## zirconium rhodium arsenide ZrRhAs (F-43m, #216)
GGA-PBEsol results
bulk modulus K: 164 GPa

## Ni-Cu-Sn compound Ni2CuSn4 (R-3m, #166), (10-11) surface, 3.6 Å thin film
HSE results
remark: doubtful
work function Φ: 4.31 eV

## GaAl6P3As4 (C2/m, #12), substitutional zinc on the aluminum site (Zn_Al) (next to 5 As and 1 P), substituted fraction x = 1/18
LDA results
electronic density of states near the Fermi level (within about 0.4 eV): 0.393 states/eV per atom

## Sc-Mo-In compound ScMo2In4 (I4/mmm, #139)
HSE results
electronic density of states near the Fermi level (within about 0.4 eV): 0.442 states/eV per atom
maximum zone-centre phonon frequency ω_max of the modelled cell: 219.9 cm⁻¹